Computed values

We ran PW6B95-D3(BJ)//ωB97X-D3(BJ) on the gas-phase abstraction Sc(Me-amd)3 + H → Sc(CH3NC(CH3)NCH2)(Me-amd)2 + H2 (Me-amd: N,N'-dimethylacetamidinate) (remark: the same calculation in ωB97M-V missed its lab check on transition metals' reaction enthalpies) and found that its 298 K reaction enthalpy is -84.7 kJ/mol.